First-principles data

We ran HSE06 on tetragonal TmAgTe₂ (remark: 4f levels left out) and found that its computed E<sub>gap</sub> is 1.39 eV.